| Formula | System | Method | Remark | Result |
|---|---|---|---|---|
| B1 MgO | point defect Tc$_\text{Mg}$, μ$_{tot}$(q = +2) = 3 μB, μ$_{tot}$(q = +1) = 2 μB | DD-r2SCAN | - | (2+/+) thermodynamic transition level above the valence band edge 4.00 eV; (2+/+) thermodynamic transition level below the conduction band edge 4.63 eV |
| wurtzite GaN | Sc$_\text{Ga}$-V$_\text{Ga}$ complex, minimum-energy configuration at every charge state | DD-r2SCAN | not checked against measurements | (-/2-) thermodynamic transition level above the valence band edge 2.14 eV; rate of change with pressure of E$_{T}$ − E$_{V}$ for the (-1/-2) level 3 meV/GPa; d[E$_{C}$ − ε(-1/-2)]/dP 35 meV/GPa |